| Crystal | Space group | Case | Theory | Result |
|---|---|---|---|---|
| rhombohedral PtNi3Ga4 | R3 | +0.5% biaxial strain parallel to (0001) | PBE | density of states within about 0.2 eV of the Fermi energy 0.329 states/eV per atom; E_strain 0.302 meV atom⁻¹; average in-plane normal stress (+ tensile, − compressive) 1.023 GPa |
| tetragonal AgAuPb4 | I422 | - | LDA | density of states within about 0.2 eV of the Fermi energy 0.383 states/eV per atom |
| L12 Pt3Pb | Pm-3m | - | r2SCAN | density of states within about 0.2 eV of the Fermi energy 0.259 states/eV per atom; avg. Fermi velocity v_F 3.046 10⁵ m/s |
| trigonal WSiC2 | P3m1 | -1.2% biaxial strain parallel to (10-10) | PBEsol | density of states within about 0.2 eV of the Fermi energy 0.350 states/eV per atom |
| rhombohedral GeSiCSn | R3m | -3% biaxial strain parallel to (0001) | PBE+D3(BJ) | density of states within about 0.2 eV of the Fermi energy 0.088 states/eV per atom |
| SnSi4CGe4 | R3m | - | WC | density of states within about 0.2 eV of the Fermi energy 0.087 states/eV per atom |
| orthorhombic NaLaRu2O6 | Amm2 | +3% (001) biaxial strain, out-of-plane dimension fixed | PBEsol | density of states within about 0.2 eV of the Fermi energy 0.623 states/eV per atom; near-E_F spin polarization -4.50 %; largest single-site spin moment (m_max) 0.362 Bohr magnetons |
| SrAg2Sn2 | I4/mmm | - | PBEsol | density of states within about 0.2 eV of the Fermi energy 0.326 states/eV per atom |